First-principles data

Crystal  Space group  Functional  Computed electronic band gap [eV]
Mg2PI  R3m  HSE06@PBE  1.97